Simulation summary

We ran r2SCAN+rVV10 with HSE06 band edges on a tetragonal MnGa (001) contact to tetragonal CdZnTe2 (001) [zincblende (100)] (remark: this method failed a lab check: a barrier's change between two metals on one substrate) and found that its n-SBH is 1.13 eV and its p-SBH is 0.40 eV.
We ran r2SCAN+rVV10 with HSE06 band edges on a monoclinic MoTe2 (001) contact to trigonal Se (10-10) (remark: this method failed a lab check: a barrier's change between two metals on one substrate) and found that its n-SBH is 0.84 eV and its p-SBH is 0.73 eV.